Calculated properties

compound  case  theory  remark  initial-state ΔBE(In 1s) vs. the In mean in the defect-free film [eV]  initial-state In 1s core-level binding energy shift relative to the same atom in the defect-free structure [eV]
amorphous In-Ga-Zn oxide (In:Ga:Zn = 4:2:3)  In atom (neighbours O at 2.06, 2.12, 2.14, 2.14 and 2.17 Å; nearest metal Ga at 2.87 Å; 2.61 Å from the defect) at interstitial H (charge +1; as a hydroxyl; nearest metals Zn at 2.5 Å, In at 2.6 Å, In at 2.9 Å, In at 3.1 Å and Ga at 3.2 Å)  r2SCAN meta-GGA  not checked against measurements; a learned potential made the glass; without the cell's charged background, about 0.2 eV higher per unit of positive charge; with the core hole its sign may differ  0.31  0.51
amorphous InGaZnO_x (In/Ga/Zn molar ratio 2/3/1)  In atom (bonded to 5 O and 1 H; to 6 O without the defect; 1.92 Å from the defect) at an O vacancy holding two H (charge +2; as one H on metal and a hydroxyl; the missing O was bonded to 2 In, 1 Ga and 1 Zn; nearest metals Ga at 1.8 Å, In at 2.2 Å, Zn at 2.5 Å, In at 2.5 Å and In at 3.6 Å)  r2SCAN meta-GGA  not checked against measurements; a learned potential made the glass; without the cell's charged background, about 0.2 eV higher per unit of positive charge; with the core hole its sign may differ  0.58  0.41